Q: What does transition-state theory on r2SCAN+rVV10 give for the reaction Si-O-H* + InMe3 → Si-O-InMe2* + CH4 (next cycle's ligand exchange; following O-H* + SiCl4 → O-SiCl3* + HCl and then O-SiCl3* + H2O → O-SiCl2(OH)* + HCl and then O-SiCl2(OH)* + H2O → O-SiCl(OH)2* + HCl and then O-SiCl(OH)2* + H2O → O-Si(OH)3* + HCl; the grafted Si is bonded to one O of the surface) on α-cristobalite SiO2(101) with 4.9 single silanols per nm² (1.63 nm² cell) (remark: this method missed its lab check on barriers)?
A: The base-10 log of the elementary-step rate constant, in s⁻¹, from the adsorbed initial state at 300 °C is 8.0 and the base-10 log of the elementary-step rate constant, in s⁻¹, from the adsorbed initial state at 400 °C is 8.7.